Simulation summary

Crystal & System & Method & Remark & Infrared (IR) absorption intensity lost per simulation cell, as for one line of the same height [km/mol] \\
\hline
α-cristobalite SiO2(101) with 4.9 single silanols per nm² & loss peak (mostly the symmetric C-H stretch of CH3 bonded to Si) in the infrared difference spectrum (after less before, reacting groups only, field normal to the surface, 20 cm-1 line width) of the step O-SiMe3* + Si2Cl6 → O-Si(SiCl3)Cl2* + SiMe3Cl (earlier: SiMe3(NMe2) binds at O-H and loses NMe2 as HNMe2; SiCl3 = trichlorosilyl), 1.6 nm² cell & r²SCAN+rVV10 & not checked against measurements; the product may have lower forms & 2.1 \\
(101̄0) surface of AlN with one OH group bonded to each outermost aluminum and one hydrogen atom to each outermost nitrogen & loss peak (mostly the O-H stretch of weakly hydrogen-bonded OH bonded to Al) in the infrared difference spectrum (after less before, reacting groups only, field normal to the surface, 20 cm-1 line width) of the step O-H* + MoO2Cl2 → O-MoO2Cl* + HCl, lateral cell size 0.9 nm² & r²SCAN+rVV10 & not checked against measurements; the product may have lower forms & 54 \\
pristine Rh(111) & loss peak (mostly the symmetric C-H stretch of CH3 bonded to Al and Rh) in the infrared difference spectrum (after less before, reacting groups only, field normal to the surface, 20 cm-1 line width) of the step Cl* + AlMe2* → AlMe2Cl (earlier: AlMe2Cl monomer dissociates at its bond to Cl), lateral cell size 1.0 nm² & r²SCAN+rVV10 & not checked against measurements; the product may have lower forms & 2.7 \\
hydroxylated (001) surface of monoclinic HfO₂ with 7.6 bridging OH groups per nm² & loss peak (mostly the O-H stretch of OH bonded to two Hf) in the infrared difference spectrum (after less before, reacting groups only, field normal to the surface, 20 cm-1 line width) of the step O-H* + O-HfCl3* → (O)2HfCl2* + HCl (earlier: HfCl4 binds at O-H and loses Cl as HCl; one surface proton had also moved), lateral cell size 1.1 nm² & r²SCAN+rVV10 & not checked against measurements; the product may have lower forms & 14 \\
pristine Mo(110) & loss peak (mostly the C-H stretch of CH3 bonded to N; the higher in wavenumber of 2 such) in the infrared difference spectrum (after less before, reacting groups only, field normal to the surface, 20 cm-1 line width) of the step NMe2* → MeN=CH2* + H* (earlier: NMe2 is adsorbed alone), lateral cell size 1.1 nm² & r²SCAN+rVV10 & not checked against measurements; the product may have lower forms & 50 \\
pristine Al(111) & loss peak (mostly the umbrella of CH3 bonded to Si) in the infrared difference spectrum (after less before, reacting groups only, field normal to the surface, 20 cm-1 line width) of the step SiMe3* → SiMe2* + Me* (earlier: SiMe3(NMe2) dissociates at its bond to NMe2), lateral cell size 1.1 nm² & r²SCAN+rVV10 & not checked against measurements; the product may have lower forms & 3.3 \\
otherwise hydrogen-covered germanium (110) face & loss peak (mostly the Ge-H stretch of GeH bonded to three Ge) in the infrared difference spectrum (after less before, reacting groups only, field normal to the surface, 20 cm-1 line width) of the step SiH2Cl2(g) → SiHCl2* + H* (at two bonded surface atoms (bare Ge and bare Ge)), lateral cell size 1.4 nm² & r²SCAN+rVV10 & not checked against measurements; the product may have lower forms & 17 \\